Calculated properties

DyPdGa (space group No. 62) by r²SCAN (remark: metallic, and in good metals electrons carry most of the heat) → κ$_{el}$ at 300 K from the Wiedemann–Franz relation 17 W/(m K), K/G 3.99, longitudinal speed of sound 3.81 km/s, transverse speed of sound 1.65 km/s, average acoustic velocity 1.87 km/s, θ$_{Debye}$ 207 K, κ$_{ph}$,min 0.55 W/(m K)